Q: What does optB88-vdW//rev-vdW-DF2 give for SiHI2/Si-terminated NbSi2(10-12) with an I precoverage of 5.2 nm⁻² (in-plane cell area 1.53 nm²) (remark: the same calculation in rev-vdW-DF2 missed its lab check on clean surfaces; the surface itself rearranges)?
A: The formation energy referenced to gas-phase HI, SiH4 and H2 is -2.08 eV.

Task: estimate the r²SCAN+rVV10//rev-vdW-DF2 result for CHOH adsorbed on Mo(321) precovered with 10.8 F per nm² (1.11 nm² cell) (remark: the same calculation in rev-vdW-DF2 missed its lab check on clean surfaces).
Answer: formation energy referenced to gas-phase CH4, H2O and H2 2.10 eV and shift in adsorption energy vs. the clean surface (positive if weaker) 1.07 eV

Q: What does optB88-vdW//rev-vdW-DF2 give for SiHCl2/Si-terminated CoSi2(111) with an Co precoverage of 5.4 nm⁻² (in-plane cell area 1.12 nm²) (remark: the same calculation in rev-vdW-DF2 missed its lab check on clean surfaces)?
A: The formation energy referenced to gas-phase HCl, SiH4 and H2 is -3.69 eV and the shift in adsorption energy vs. the clean surface (positive if weaker) is -1.04 eV.

Task: estimate the RPBE//rev-vdW-DF2 result for Pt(CH3)3Cp adsorbed on Si-terminated PtSi(011) (axes b < a < c) precovered with 5.7 Cl per nm² (1.58 nm² cell) (remark: the same calculation in rev-vdW-DF2 missed its lab check on clean surfaces).
Answer: formation energy (against Pt(CH3)3Cp(g)) 0.26 eV